HSE run on TaFeSr2O6, slab cut parallel to the (010) plane, thickness: approx. 11 Å (remark: not the ground state) finished: max. atomic spin moment ms = 4.108 Bohr magnetons
HISS run on V5Ru2 [C2/m], (100) surface, 13.9 Å film finished: work function φ = 3.9 eV
HSE run on Ru3NbTaTi(1 1 0) surface [P4mm], 6.5 Å thick film (remark: doubtful) finished: density of electronic states g(E) within roughly 0.2 eV on either side of the Fermi level = 0.534 states/eV per atom
LDA run on CuMgSb [Cmc21] finished: density of electronic states g(E) within roughly 0.4 eV on either side of the Fermi level = 0.172 states/eV per atom
HSE06+D3 run on InAt3 [C2/m], 2D slab, 2 monolayers finished: average nearest-neighbor distance = 3.014 Å, thickness t measured between outermost atomic centres = 10.75 Å, mean layer spacing = 7.230 Å
r²SCAN run on MnSrCs2Br6 [P-3m1], neutral lithium interstitial (Li_i), 30-atom supercell, elemental reference states finished: formation energy = 0.5 eV
r²SCAN run on La2Co4Ge3As [P4mm], neutral As interstitial, 30-atom cell finished: max. displacement of host atoms = 1.235 Å
r²SCAN run on Y3LaCa4Te8 [R-3m] finished: unit-cell parameter a = 8.854 Å, unit-cell parameter c = 22.08 Å